rutile GeO2 (P42/mnm) with Nb at 2.08% of the Ge positions and a dopant density of 7.5 × 10²⁰ /cm³, periodic array of neutral dopants, at the undoped r2SCAN lattice, no spin-orbit coupling; LAK on r2SCAN geometries (remark: not checked against measurements); mean energy of the second-lowest majority-spin Nb d level in the conduction band (above the valence band edge): 4.37 eV; bottom of the second-lowest majority-spin Nb d level in the conduction band (above the valence band edge): 4.35 eV; top of the second-lowest majority-spin Nb d level in the conduction band (above the valence band edge): 4.38 eV; filling of the second-lowest majority-spin Nb d level in the conduction band: 0.0 %; share on Nb of the second-lowest majority-spin Nb d level in the conduction band: 75 %